First-principles data

crystal & symmetry & system & method & remark & substitution energy [eV] \\
\hline
C15 Cr$_2$Nb & Fd-3m, no. 227 & lead substitutional on niobium (Pb$_\text{Nb}$), 1 in 8 & PET-OMAD-S (machine-learned potential) & - & 1.58 \\
Ga4Al2P3Sb3 & Cm & Ge substituting for Al (next to 2 P and 2 Sb), 1 in 6 & PET-OMAD-S (machine-learned potential) & - & 1.02 \\
Ti$_2$Hf$_5$C$_7$ & P-1, no. 2 & sodium substitutional on hafnium (Na$_\text{Hf}$) (site 3 of 3), 1 in 10 & PET-OMAD-S (machine-learned potential) & - & 6.97 \\
Al$_{10}$Cu$_2$Pt$_3$ & I4/mmm, no. 139 & zinc substitutional on copper (Zn$_\text{Cu}$), 1 in 4 & GGA-PBEsol & - & 0.52 \\
rhombohedral Ca$_4$IrO$_6$ & R-3c, #167 & bismuth on the iridium site, on 1 of 4 sublattice sites & optB88-vdW & doubtful: it includes the strain energy of another functional's geometry & 1.80 \\
Ba2MgMoO6 & Fm-3m & Ca substituting for Mg, 1 in 4 & BLYP & doubtful: it includes the strain energy of another functional's geometry & -0.49 \\
MgHf4InC2 & P-6m2 & Sn substituting for In, 1 in 4 & MACE-MPA-0 (machine-learned potential) & - & -0.19 \\
Sn$_2$Ge$_2$SSe$_7$ & Pm, no. 6 & aluminum substitutional on germanium (Al$_\text{Ge}$) (next to 2 S and 4 Se), 1 in 4 & SevenNet-l3i5+D3(BJ) (machine-learned potential) & - & -1.52 \\
L10 AlTi & - & copper substitutional on titanium (Cu$_\text{Ti}$), 1 in 16 & HSE & - & 0.81 \\
Mo$_2$NbTaC$_2$ & P3m1, no. 156 & tungsten substitutional on tantalum (W$_\text{Ta}$), 1 in 4 & GGA-PBEsol & - & 0.96 \\
Mg4Zn4S5Se3 & P3m1 & In substituting for Zn (site 4 of 4), 1 in 12 & PET-OMat-S+D3(BJ) (machine-learned potential) & - & 1.13 \\
ZnMoO4 & P2/c & P substituting for Zn, 1 in 4 & GGA-PBEsol & doubtful: it relaxed to a cell whose proportions differ from the given one's by over 8% & 1.67 \\
Ga3AlSiO8 & Cm & S substituting for O (site 2 of 8), 1 in 16 & AM05 & doubtful: it includes the strain energy of another functional's geometry & 4.34 \\
Sc4AsS2 & P21/m & Si substituting for As, 1 in 4 & DFT-LDA & doubtful: it includes the strain energy of another functional's geometry & 1.28 \\
C15 V$_2$Ta & Fd-3m, no. 227 & indium substitutional on tantalum (In$_\text{Ta}$), 1 in 8 & optB88-vdW & doubtful: it includes the strain energy of another functional's geometry & 1.03 \\
1T-SiTe$_2$ & - & ruthenium substitutional on silicon (Ru$_\text{Si}$), 1 in 9 & rev-vdW-DF2 & doubtful: two programs disagree under rev-vdW-DF2 & -0.90 \\
SnZn$_8$Cu$_4$ & C2/m, no. 12 & mercury substitutional on zinc (Hg$_\text{Zn}$) (14-fold site), 1 in 16 & HSE & - & 0.24 \\
AgAu$_5$ & P4/mmm, no. 123 & copper substitutional on silver (Cu$_\text{Ag}$), 1 in 4 & HSE & - & 0.12 \\
Al$_4$Ni$_2$NbTa & Cm, no. 8 & tungsten substitutional on tantalum (W$_\text{Ta}$), 1 in 4 & r2SCAN+SOC & doubtful: it includes the strain energy of another functional's geometry & 0.42 \\
Cd3Tl2Sb3 & P-1 & Se substituting for Sb (next to 3 Cd and 1 Sb), 1 in 12 & MACE-MPA-0 (machine-learned potential) & - & -0.55 \\
Ni$_2$ZrSi$_2$ & I4/mmm, no. 139 & titanium substitutional on zirconium (Ti$_\text{Zr}$), 1 in 5 & r²SCAN & - & 1.11 \\
Ge3Bi2S6 & Cm & As substituting for S (site 3 of 6), 1 in 18 & GAM & doubtful: it includes the strain energy of another functional's geometry & 0.30 \\
infinite-layer CuSrO$_2$ & - & germanium substitutional on copper (Ge$_\text{Cu}$), 1 in 8 & GGA-PBEsol & doubtful & -1.58 \\
Fe$_{11}$Si$_5$ & Pm-3m, no. 221 & ruthenium substitutional on silicon (Ru$_\text{Si}$) (site 3 of 3), 1 in 10 & r²SCAN & doubtful & 0.70 \\